First-principles data

With r2SCAN+rVV10, we obtain for the reaction Ge-Ge + H2 → Ge-H + H-Ge of one molecule with one Ge-Ge bond in GeSe with an amorphous structure (at one 2.52 Å bond picked as typical, with the attacked Ge bonded to 4 Ge, and the leaving Ge to 2 Se and 2 Ge at angles of 85°, 114° and 120° to the bond) (remark: barely checked against measurements; a learned potential made the glass; other bonds change too; probably about 0.2 eV too low, to judge by coupled cluster on molecules; the highest of 3 saddles) an ETS (vs. free gas + empty glass) of 1.37 eV and an activation energy Ea from the lowest-energy pre-reaction state at the bond of 1.21 eV.
Calculations on the etch step (*NH)SiF3 + H2O(g) → *NH2 + SiF3(OH)(g) (H2O breaking the last Si-N back bond) on α-cristobalite SiO2(101) at a single-silanol coverage of 4.9 groups/nm² (1.63 nm² cell) with rev-vdW-DF2//r2SCAN+rVV10 (remark: r2SCAN+rVV10 missed its lab check on barriers; the reference surface relaxed to a lower form) yield a ΔETS vs. isolated reactants of 0.65 eV.
With rev-vdW-DF2 on r2SCAN+rVV10 geometries, we obtain for the reaction Si-O + HBr → Si-Br + H-O of one molecule with one Si-O bond in fluorosilicate glass (SiOF) with 7% F (modelled as Si36F8O68) (at one 1.59 Å bond picked as typical, with the attacked Si bonded to 1 F and 3 O, and the leaving O to 2 Si at an angle of 153° to the bond) (remark: barely checked against measurements; the glass is a bond-switching model; probably about 0.2 eV too low, to judge by coupled cluster on molecules; the attacked bond doesn't fully break) an ETS (vs. free gas + empty glass) of 1.53 eV and an activation energy Ea from the lowest-energy pre-reaction state at the bond of 1.71 eV.
Calculations on the reaction Si-C + HBr → Si-Br + H-C of one molecule with one Si-C bond in amorphous organosilicate dielectric (SiCOH) with a CH2 bridge fraction of 0.25 (model composition Si32C16O48H32) (at one 1.85 Å bond picked as typical, with the attacked Si bonded to 2 O and 2 C, and the leaving C to 2 H and 2 Si at angles of 109°, 109° and 110° to the bond) with r2SCAN on r2SCAN+rVV10 geometries (remark: barely checked against measurements; the glass is a bond-switching model; probably about 0.2 eV too low, to judge by coupled cluster on molecules) yield an ETS (vs. free gas + empty glass) of 1.76 eV and an activation energy Ea from the lowest-energy pre-reaction state at the bond of 1.22 eV.
Calculations on the reaction Sr-O + H2 → Sr-H + H-O of one molecule with one Sr-O bond in amorphous SrTiO3 (at one 2.55 Å bond picked for a low transition state, with the attacked Sr bonded to 8 O, and the leaving O to 2 Ti and 2 Sr at angles of 99°, 118° and 155° to the bond) with r2SCAN on r2SCAN+rVV10 geometries (remark: barely checked against measurements; a learned potential made the glass; other bonds change too; probably about 0.2 eV too low, to judge by coupled cluster on molecules; the search is unsure in glasses with a metal; reducing the cations instead may be far more favourable; the attacked bond doesn't fully break) yield an ETS (vs. free gas + empty glass) of 0.56 eV and an activation energy Ea from the lowest-energy pre-reaction state at the bond of 0.14 eV.
With r2SCAN+rVV10, we obtain for the reaction La-O + NH3 → La-NH2 + H-O of one molecule with one La-O bond in amorphous La2O3 (at one 2.46 Å bond picked as typical, with the attacked La bonded to 7 O, and the leaving O to 4 La at angles of 104°, 106° and 135° to the bond) (remark: barely checked against measurements; a learned potential made the glass; other bonds change too; probably about 0.2 eV too low, to judge by coupled cluster on molecules; the search is unsure in glasses with a metal; the attacked bond doesn't fully break; includes a lasting rearrangement of the glass) an ETS (vs. free gas + empty glass) of 0.71 eV.
With PBE0-D3(BJ) on r2SCAN+rVV10 geometries, we obtain for the reaction B-O + H2 → B-H + H-O of one molecule with one B-O bond in borosilicate glass (BSG) with 4 B atoms per 15 Si atoms (Si30B8O72 cell) (at one 1.37 Å bond picked as typical, with the attacked B bonded to 3 O, and the leaving O to 1 B and 1 Si at an angle of 118° to the bond) (remark: barely checked against measurements; the glass is a bond-switching model; probably about 0.2 eV too low, to judge by coupled cluster on molecules; the attacked bond doesn't fully break) an ETS (vs. free gas + empty glass) of 2.00 eV and an activation energy Ea from the lowest-energy pre-reaction state at the bond of 1.47 eV.
Calculations on the reaction Si-O + HBr → Si-Br + H-O of one molecule with one Si-O bond in HfSiO4 with an amorphous structure (at one 1.62 Å bond picked as typical, with the attacked Si bonded to 4 O, and the leaving O to 2 Si at an angle of 138° to the bond) with PBE0-D3(BJ) on r2SCAN+rVV10 geometries (remark: barely checked against measurements; a learned potential made the glass; probably about 0.2 eV too low, to judge by coupled cluster on molecules; the search is unsure in glasses with a metal) yield an ETS (vs. free gas + empty glass) of 2.01 eV and an activation energy Ea from the lowest-energy pre-reaction state at the bond of 1.87 eV.
Calculations on the etch step (*Si)SiBr3 + Br(g) → *Si• + SiBr4(g) (Br• breaking the last Si-Si back bond; once the site has reacted with 2 HBr) on Si(100)-(2×1), with one H on each dimer atom (1.18 nm² cell) with rev-vdW-DF2//r2SCAN+rVV10 (remark: r2SCAN+rVV10 missed its lab check on barriers; a barrierless path may exist; semilocal DFT tends to lower or remove radicals' barriers; the path was followed in a higher electronic state; without the halogen atom's spin-orbit coupling) yield a ΔETS (relative to the separated reactants) of -0.01 eV.
Calculations on the reaction Si-H + HBr → Si-Br + H2 of one molecule with one Si-H bond in amorphous SiCN:H with a hydrogen content of 21 at.% (simulation cell Si46N32C26H28) (at one 1.5 Å bond picked as typical, with the attacked Si bonded to H at 1.50, C at 1.82, C at 1.84 and C at 1.88 Å, and the leaving H to 1 Si) with rev-vdW-DF2 on r2SCAN+rVV10 geometries (remark: barely checked against measurements; the glass is a bond-switching model; other bonds change too; this glass's gap and easiest reactions may be those of defects; probably about 0.2 eV too low, to judge by coupled cluster on molecules) yield an ETS (vs. free gas + empty glass) of 1.29 eV and an activation energy Ea from the lowest-energy pre-reaction state at the bond of 0.37 eV.
Calculations on the etch step (*N)SiF3 + HF(g) + HF(g) → *NH + HF(g) + SiF4(g) (HF breaking the last Si-N back bond, with a second HF as the proton's relay; once the site has reacted with 2 HF; the site also has a dative bond) on NH2/NH-terminated β-Si3N4(0001) (6.0 and 6.0 nm⁻², respectively) (1.50 nm² cell) with rev-vdW-DF2//r2SCAN+rVV10 (remark: r2SCAN+rVV10 missed its lab check on barriers; a higher saddle may lie on the way; a lower path may exist; the reference surface relaxed to a lower form; the saddle covers only a later part of the step) yield a ΔETS (relative to the separated reactants) of 0.50 eV.
Calculations on the reaction Si-Si + HBr → Si-Br + H-Si of one molecule with one Si-Si bond in a-SiOₓ (x = 1.75, Si40O70 model) (at one 2.32 Å bond picked as typical, with the attacked Si bonded to 3 O and 1 Si, and the leaving Si to 2 O and 2 Si at angles of 106°, 106° and 117° to the bond) with PBE0-D3(BJ) on r2SCAN+rVV10 geometries (remark: barely checked against measurements; the glass is a bond-switching model; other bonds change too; probably about 0.2 eV too low, to judge by coupled cluster on molecules) yield an ETS (vs. free gas + empty glass) of 2.90 eV and an activation energy Ea from the lowest-energy pre-reaction state at the bond of 1.20 eV.
Calculations on the reaction P=O + H2 → P(H)-OH of one molecule with one P=O bond in phosphosilicate glass with one P to eight Si (modelled as Si32P4O74) (at one 1.45 Å bond picked as typical, with the attacked P bonded to O at 1.45, O at 1.57, O at 1.57 and O at 1.58 Å, and the double bond's O to 1 P) with PBE0-D3(BJ) on r2SCAN+rVV10 geometries (remark: barely checked against measurements; the glass is a bond-switching model; probably about 0.2 eV too low, to judge by coupled cluster on molecules) yield an ETS (vs. free gas + empty glass) of 2.21 eV and an activation energy Ea from the lowest-energy pre-reaction state at the bond of 2.35 eV.
Calculations on the etch step (*Ge)GeF3 + Br(g) → *Ge• + GeBrF3(g) (Br• breaking the last Ge-Ge back bond; once the site has reacted with 2 F2) on Ge(100)-(2×1), with one F on each dimer atom (1.28 nm² cell) with r2SCAN+rVV10 (remark: this method missed its lab check on barriers; a barrierless path may exist; any barrier to the etchant's arrival is left out; its electronic state is in doubt; semilocal DFT tends to lower or remove radicals' barriers; the saddle covers only a later part of the step; without the halogen atom's spin-orbit coupling) yield a ΔETS (relative to the separated reactants) of -1.29 eV.
With rev-vdW-DF2 on r2SCAN+rVV10 geometries, we obtain for the reaction Si-O + HF → Si-F + H-O of one molecule with one Si-O bond in La2Si2O7 with an amorphous structure (at one 1.61 Å bond picked for a low transition state, with the attacked Si bonded to 4 O, and the leaving O to 1 Si and 2 La at angles of 121° and 125° to the bond) (remark: barely checked against measurements; a learned potential made the glass; other bonds change too; probably about 0.2 eV too low, to judge by coupled cluster on molecules; the search is unsure in glasses with a metal; the attacked bond doesn't fully break) an ETS (vs. free gas + empty glass) of -0.46 eV.
With PBE0-D3(BJ) on r2SCAN+rVV10 geometries, we obtain for the reaction Ge-O + CH3OH → Ge-OCH3 + H-O of one molecule with one Ge-O bond in GeO2 with an amorphous structure (mean over 3 typical bonds) (remark: barely checked against measurements; a learned potential made the glass; probably about 0.2 eV too low, to judge by coupled cluster on molecules; at some sites the attacked bond doesn't fully break; at some sites a higher saddle may lie on the way) an ETS (vs. free gas + empty glass) of 1.08 eV.